DFT results

| compound | symmetry | system | functional | remark | mean distance to the nearest neighbour [Å] | distance between the film's outermost nuclei [Å] | shortest distance between two atoms [Å] |
|---|---|---|---|---|---|---|---|
| Ag2GeSiS4 | Pmn21 | (010) face, 12.8 Å thin film | DFT (r2SCAN) | - | 2.255 | 10.69 | 2.096 |
| Ti2Cr2C3 | R-3m | (10-11) face, 12.7 Å thin film | DFT-PBEsol | - | 1.958 | 11.24 | 1.817 |
| HgP2 | P43212 | (001) face, 4.9 Å thin film | hybrid DFT (HSE06) | - | 2.276 | 2.724 | 2.171 |
| KMnSb | P4/nmm | (100) face, 11.4 Å thin film | DFT-PBEsol | not the ground state | 2.889 | 9.658 | 2.577 |
| GeSi3C3Sn | Amm2 | (010) surface, 13.8 Å film | DFT (r2SCAN) | - | 1.974 | 13.25 | 1.836 |
| Co5Pt6Cu | Cmmm | (010) face, 11.4 Å thin film | DFT-PBEsol | - | 2.553 | 9.457 | 2.499 |
| BaCaAu2 | Fm-3m | (110) face, 5.3 Å thin film | DFT (r2SCAN) | - | 3.030 | 3.568 | 2.975 |
| SnGeO4 | Pmmm | (001) face, 9.8 Å thin film | hybrid DFT (HSE06) | - | 1.929 | 8.696 | 1.828 |